When Sn3Si3GeC3 (Cm) is calculated with HSE06, the enthalpy of formation is 0.49 eV/atom. When LaLuPt2 (Amm2, no. 38) is calculated with PET-MAD-S 1.6 (machine-learned potential), the enthalpy of formation is -1.30 eV/atom. When NaCuHgHfSSe3 (P1, no. 1) is calculated with MS2 (remark: doubtful: it includes the strain energy of another functional's geometry), the enthalpy of formation is -0.71 eV/atom. We ran LDA on Ba4Si3O10 (I4/mmm) (remark: doubtful: it includes the strain energy of another functional's geometry) and found that its enthalpy of formation is -3.08 eV/atom. We ran r²SCAN+SOC on AgHg2InSeS3 (Cm) and found that its enthalpy of formation is -0.42 eV/atom. When CaYTeSe (R3m, no. 160) is calculated with r²SCAN-L (remark: doubtful: it includes the strain energy of another functional's geometry), the enthalpy of formation is -1.82 eV/atom. We ran LDA on InGa2Al2As5 (Imm2, no. 44) and found that its enthalpy of formation is -0.35 eV/atom. We ran GGA-PBEsol on LiAuMoSe4 (I-4, no. 82) and found that its enthalpy of formation is -0.29 eV/atom. We ran r²SCAN on BaAu2SiSe2Te2 (C2, no. 5) and found that its enthalpy of formation is -0.73 eV/atom. When MnPtBr6 (R-3, no. 148) is calculated with r²SCAN, the enthalpy of formation is -0.75 eV/atom. When BaPbZr2O6 (Imm2, no. 44) is calculated with MACE-MPA-0+D3(BJ) (machine-learned potential), the enthalpy of formation is -3.05 eV/atom. When InGa3Se4I4 (P1, no. 1) is calculated with r²SCAN+D3(BJ)-ATM+SOC (remark: doubtful: it includes the strain energy of another functional's geometry), the enthalpy of formation is -0.74 eV/atom.